α-quartz SiO₂ [P3₂21, trigonal] was studied in PBEsol, where its energy relative to the Cc structure equals 1.50 meV/atom. wurtzite SiGe [P63mc] was studied in GFN1-xTB (tight binding), where its energy relative to the Cc structure equals 26.36 meV/atom. Within PBE+D2, LiAsSe₂ [C2/m, monoclinic] is found to have an energy relative to the Cc structure of 13.31 meV/atom. Within MACE-MPA-0+D3(BJ) (machine-learned potential), SnSSe [I2₁2₁2₁, orthorhombic] is found to have an energy relative to the Cc structure of -2.26 meV/atom.